Calculated properties

With ωB97M-V//ωB97X-D3(BJ), we obtain for the gas-phase dissociation NClBr2⁻ → NClBr⁻ (as loosely held pieces) + Br (remark: not checked against measurements) a dissociation energy at 0 K of 1.22 eV.
Calculations on the reaction HfCp(NMe2)3 → C11H22HfN3* + H* (by C-H scission; HfCp(NMe2)3 = (cyclopentadienyl)tris(dimethylamido)hafnium) at a full inhibitor layer of pyridine (bound by pyridine → C5H4N* + ½ H2; 4.7 per nm²), less one molecule per cell, on bare copper(111) (1.48 nm² cell, gas at 10 Pa) with transition-state theory on rev-vdW-DF2//r²SCAN+rVV10 (remark: not checked against measurements; a product has no bond to the surface, and might desorb; with estimated vibrations) yield a log10 of the reverse rate constant in s⁻¹ (250 °C) of 9.6.
Calculations on the Fe_{Si} defect in sinoite (disilicon dinitride oxide) (charge -1, spin 5/2, about C1 symmetry, nucleus: N with 2 Si at 1.67 to 1.68 Å and 1 Fe at 1.91 Å, 1.91 Å from the atom with the most spin) with DD-PBE0 on HSE06 geometries yield an isotropic ¹⁴N hyperfine coupling a of 5.66 MHz, an axial ¹⁴N hyperfine coupling b (A∥ = a + 2b) of 0.85 MHz, a quadrupole coupling eQVzz/h of ¹⁴N of -1.36 MHz and a net spin on the atom (in its Voronoi cell) of 0.156 electrons.
Calculations on gaseous GeH2(NMe2)2⁺ (doublet, cation of: bis(dimethylamino)germane) with ωB97X-D3(BJ) yield a N-Ge-N angle of 107 degrees.
Calculations on thermal Ru ALD on the Ru(0001) surface with Ru(EtCp)(DMPD) precursor followed by N2H4 co-reactant (doses: 10 Pa for 2 s then 100 Pa for 10 s, with 5 s purges, dmpd: 2,4-dimethylpentadienyl) with a mean-field microkinetic model on optB88-vdW//rev-vdW-DF2 (worse than guessing on published processes) (remark: this model missed its lab check; the model has no sink for the precursor's carbon, so any that stays limits growth; no sign that the precursor is stable) yield a highest temperature of the ALD window (scanned from 50 to 400 °C) of 400 °C.
With ωB97M-V/SMD//B3LYP-D4 with no outer waters, we obtain for the [Ru(C3H3NS)(H2O)5]³⁺ complex in water (octahedral, doublet, ligand bound by 1 ring N; ligand, in any protonation state: thiazole) a Wiberg bond order from Ru to the ligand's ring N of 0.51, a lowest Wiberg bond order from Ru to water of 0.34 and a highest Wiberg bond order from Ru to water of 0.41.
With rev-vdW-DF2, we obtain for the reaction H2O* + O* → 2 OH* on Si-terminated tetragonal WSi2(112) (remark: not checked against measurements; the surface itself rearranges) a reaction energy (each species adsorbed separately) of -1.39 eV.
Calculations on an O atom (bonded to 2 Ga and 1 Zn; 2.65 Å from the defect) at interstitial H (charge -1; as H on metal; nearest metals Ga at 1.6 Å, Ga at 2.1 Å, Ga at 2.9 Å, Zn at 3.1 Å and Zn at 3.2 Å) in amorphous Ga-Zn oxide (Ga:Zn = 2:1) with HSE06 on r²SCAN geometries (remark: such values missed their lab check; a learned potential made the glass; usually not the lowest form at this charge; includes a lasting rearrangement of the glass) yield a quadrupole coupling C_Q of ¹⁷O of 5.77 MHz.
Calculations on a surface Ti atom (bonded to 3 N and 3 F; 1.3 Å below the surface's top heavy atom; one of 12 alike) of TiN(111), with a full layer of F in the places of the next N with r²SCAN ΔSCF on r²SCAN+rVV10 geometries (remark: its lab check passed, but had no case like this; an idealized termination) yield a core-level Ti 2p3/2 binding-energy shift (relative to the substrate's own line) of -0.21 eV, an initial-state part of the Ti 2p3/2 shift (relative to the substrate's own line) of 0.03 eV and a final-state (screening) part of the Ti 2p3/2 shift (relative to the substrate's own line) of -0.24 eV.
With harmonic transition-state theory on RPBE//rev-vdW-DF2, we obtain for the reaction SiCl2I* → SiCl2* + I* on Si-terminated Mo3Si(110) a log10 of the forward rate constant in s⁻¹ (200 °C) of 11.4, a log10 of the forward rate constant in s⁻¹ (300 °C) of 11.6, a log10 of the forward rate constant in s⁻¹ (400 °C) of 11.7 and a log10 of the backward rate constant in s⁻¹ (300 °C, per site at unit coverages) of 11.1.
With B2GP-PLYP-D3(BJ)//ωB97X-D3(BJ), we obtain for the gas-phase dissociative ionization e⁻ + Ir(hfac)(C2H4)2 → Ir(C2H4)2 + hfac⁺ (rearranged) + 2 e⁻ (hfac: hexafluoroacetylacetonato) (remark: not checked against measurements) a thermochemical threshold energy at 0 K of 14.36 eV.
With r²SCAN+rVV10, we obtain for the reaction Al-O + NH3 → Al-NH2 + H-O of one molecule with one Al-O bond in amorphous HfAl2O5 (at one 1.82 Å bond picked as typical, with the attacked Al bonded to 5 O, and the leaving O to 3 Al at angles of 98° and 132° to the bond) (remark: barely checked against measurements; a learned potential made the glass; other bonds change too; probably about 0.2 eV too low, to judge by coupled cluster on molecules; the search is unsure in glasses with a metal; the attacked bond doesn't fully break) a transition-state energy (relative to the free gas and the empty glass) of 2.87 eV.